Calculated properties

Formula, Case, Theory, Remark, Shortest bond length Ti-Si [Å], Longest bond length Ti-Si [Å], Bond length Ti-C (to the adsorbate) [Å]
"bare, unpassivated (001) surface of the C54 polymorph of TiSi2", "surface Ti atom (bonded to 8 Si, and to C of the adsorbate; 0.1 Å above the adsorbate-free surface's top heavy atom) beside intact adsorbed BMe3, θ = 0.64 nm⁻²", r2SCAN+rVV10, "the thin slab distorts; the surface is metastable, as it has a lower form; a bond of the surface opens", 2.58, 2.83, 2.45